formula & symmetry & system & theory & remark & result \\
\hline
hydroxylated monoclinic ZrO2(-111), with 4.5 bridging OH per nm² & - & reaction O-H* + SiMe3(NMe2) → O-SiMe3* + HNMe2 (SiMe3(NMe2) = (dimethylamino)trimethylsilane), 1.33 nm² cell, gas at 10 Pa & transition-state theory on optB88-vdW//r²SCAN+rVV10 & not checked against measurements & Arrhenius activation energy for desorption of the gaseous product at 250 °C 0.42 eV; log10 k$_{des}$ (k$_{des}$ in s⁻¹) for the gaseous product at 250 °C 12.0 \\
wurtzite CdS & P63mc & Ga on Cd's site & DD-RSH-CAM & this method missed its lab check & highest stable charge q 1 e; minimum stable charge state 0.00 e \\
α-cristobalite SiO2(101) with 4.9 single silanols per nm² & - & band of the O-H stretch of OH bonded to Si (3 modes per cell) at the reacting site before the step O-H* + Hf(OMe)4 → O-Hf(OMe)3* + MeOH, 1.6 nm² cell & rev-vdW-DF2 & such values missed their lab check in r2SCAN+rVV10 & mean harmonic wavenumber weighted by IR intensity 3622 cm⁻¹ \\
single interstitial Na atom in a-Si$_{3}$N$_{4}$ & - & charge state +1, E$_{F}$ at midgap, averaged over the lowest-energy site of each cell & r²SCAN+rVV10 on r²SCAN geometries & not checked against measurements; a learned potential made the glass; the guest binds to a flaw of the glass in some cells & formation energy in the Na-rich limit (bulk Na reference) -1.06 eV; incorporation energy relative to an isolated Na atom -2.19 eV \\
CaAg$_{2}$Ge$_{2}$ & I4/mmm & - & r²SCAN & not checked against measurements & specific Sharvin conductance, (001) plane 0.558 ×10¹⁵ S/m²; specific Sharvin conductance, (100) plane 0.422 ×10¹⁵ S/m²; specific Sharvin conductance, (110) plane 0.441 ×10¹⁵ S/m²; specific Sharvin conductance, (101) plane 0.450 ×10¹⁵ S/m²; specific Sharvin conductance, (111) plane 0.445 ×10¹⁵ S/m²; orientation-averaged ballistic conductance per unit area 0.479 ×10¹⁵ S/m² \\
P21/c monoclinic ZrO$_{2}$ with 6.25% La and 6.25% Al cation-site substitution and 3.12% compensating O-site vacancies & - & stress-free, Zr$_{28}$La$_{2}$Al$_{2}$O$_{62}$ SQS supercell, one configuration & r²SCAN+rVV10 & - & effective coordination of La atoms 6.7; mean interatomic distance from La to its bonded neighbors 2.389 Å; effective coordination of Zr atoms 6.5; mean interatomic distance from Zr to its bonded neighbors 2.136 Å; effective coordination of Al atoms 5.3; mean interatomic distance from Al to its bonded neighbors 1.917 Å \\
gas-phase reaction AlH2(hfac) → AlH(hfac) + H & - & hfac: hexafluoroacetylacetonate & a collision-limit estimate on PBE0-D3(BJ) with Lindemann falloff & not checked against measurements & log10 of the upper-bound first-order rate constant (s⁻¹) at 300 °C under 100 Pa of N$_{2}$ -7.1 \\
a free-standing (011) film of 8 cation layers cut from monoclinic (P21/c) Hf0.5Zr0.5O2 & - & Hf and Zr in alternate planes, with 3 × (O replaced by 2 F) on each face per 38 Å² cell & r²SCAN+rVV10 & not checked against measurements & mean bond distance from O to its 3 nearest-neighbor cations at the surface where the vacuum level is lower 2.08 Å; average Bader charge Q$_{B}$ of oxygen with 3 neighbouring cations at the face where the vacuum level is lower -1.28 e \\
first transition state in the aqueous cleavage of the Hf-O bond of Hf(OH)3-OTi(OH)3 (a cluster model of doped or mixed HfO2) by HF with H3O⁺ & - & 3 further explicit waters, etchant at 1 mol/L, its parts already together, a path on which the metal first binds the new group; at this point: Hf-F forms & B3LYP-D4/C-PCM & - & interatomic distance r(Hf-O) for the bond to the departing group 2.025 Å; imaginary frequency (absolute value) 129 cm⁻¹; hafnium–fluorine separation along the forming bond 2.912 Å; attack angle relative to the bond to the leaving group 143 deg \\
dissociation of adsorbed CH$_{3}$CHO into adsorbed CH$_{3}$CO and H on Mo(110) & - & - & optB88-vdW//rev-vdW-DF2 & the same calculation in rev-vdW-DF2 missed its lab check & activation energy from the adsorbed reactant 0.32 eV; transition-state energy referenced to the vapor-phase reactant -1.78 eV \\
the reaction CH3CH(CH3)NCHCHNC(CH3)CH3* → CH3CH(CH3)NCHCHNC(CH2)CH3* + H* on Al/Ni-terminated NiAl(110) & - & - & harmonic transition-state theory on optB88-vdW//rev-vdW-DF2 & the same calculation in rev-vdW-DF2 missed its lab check on barriers & log10 of the forward rate constant in s⁻¹ at 200 °C 4.9; log10 of the forward rate constant in s⁻¹ at 300 °C 6.3; log10 of the forward rate constant in s⁻¹ at 400 °C 7.2; log10 of the reverse reaction rate per site in s⁻¹ at unit coverages and 300 °C 8.7 \\
dissociation of adsorbed Co(C$_{2}$H$_{5}$)Cl into adsorbed Co(C$_{2}$H$_{4}$)Cl and H on Co(0001) & - & - & optB88-vdW//rev-vdW-DF2 & the same calculation in rev-vdW-DF2 missed its lab check & activation energy from the adsorbed reactant 0.67 eV \\